Computed values

Na4UPu3Se8 (R-3m) | r2SCAN+rVV10 | other spins edge below the valence band top 1.90 eV | other spins edge above the conduction band bottom 0.96 eV
monoclinic Cl₆Eu₅O₄Si (C2/c) | r²SCAN | other spins edge below the valence band top 4.32 eV | other spins edge above the conduction band bottom 0.49 eV
monoclinic Ba₃EuO₉Pa₂ (C2) | r²SCAN | other spins edge below the valence band top 3.63 eV | other spins edge above the conduction band bottom 0.13 eV
monoclinic BiBr₆Np (C2/m) | r2SCAN+rVV10 | other spins edge below the valence band top 1.66 eV | other spins edge above the conduction band bottom 0.21 eV
Ni2TiO4 (Fd-3m) | r2SCAN+U | other spins edge below the valence band top 0.77 eV | other spins edge above the conduction band bottom 0.66 eV
orthorhombic Ba₂F₂S₃V (Pnma) | r²SCAN | other spins edge below the valence band top 1.19 eV | other spins edge above the conduction band bottom 0.66 eV
triclinic C₃₀H₂₆CuN₄O₄ (P1̄) | r2SCAN+rVV10 | other spins edge below the valence band top 0.28 eV | other spins edge above the conduction band bottom 1.45 eV
monoclinic Cl₆In₂PuTl (P2₁/c) | r2SCAN+U | other spins edge below the valence band top 0.40 eV | other spins edge above the conduction band bottom 1.12 eV